Formula & Symmetry & Theory & Result \\
\hline
F6 Rb2 Zr1 & P$\bar{3}$m1 & r²SCAN+SOC & valence spin splitting 0.00 meV; valence spin splitting coefficient α 0.00 eV Å; conduction split off energy 0.090 eV; conduction spin splitting 0.00 meV; conduction spin splitting coefficient α 0.00 eV Å \\
Cl1 H1 O1 Tl2 & P2$_1$/m & r²SCAN+SOC & valence spin splitting 0.00 meV; valence spin splitting coefficient α 0.00 eV Å; conduction spin splitting 0.00 meV; conduction spin splitting coefficient α 0.00 eV Å \\
NaAlTe2 & I-42d & r²SCAN+SOC & valence spin splitting 10 meV; valence spin splitting coefficient α 0.26 eV Å; conduction spin splitting 0.00 meV \\
Ba6BiAs2P & P21/c & r²SCAN+SOC & valence spin splitting 0.00 meV; valence spin splitting coefficient α 0.00 eV Å; conduction spin splitting 0.00 meV; conduction spin splitting coefficient α 0.00 eV Å \\